DFT results

According to r²SCAN, ordered Zr0.5Hf0.5C (#59) has a volume of 13 Å³ per atom.

According to PBE+U, Cr2 O10 S3 (#11) has a volume of 15 Å³ per atom.

According to r²SCAN, GeSi3 (P3m1) (+3% biaxial strain in the (0001) plane) has a volume of 22 Å³ per atom.

According to RPBE+D3, ordered Sn0.25Ge0.25Si0.5O2 (#65) (-1.6% (001) biaxial strain) has a mean electron effective mass of 0.29 electron masses.